Task: estimate the r2SCAN+rVV10 with HSE06 band edges result for the point defect Ag_Ta in Ag3TaS4 (#215) (remark: further charges may be stable).
Answer: E(-3/-2) - E_VBM 2.31 eV and E_CBM - E(-3/-2) 0.46 eV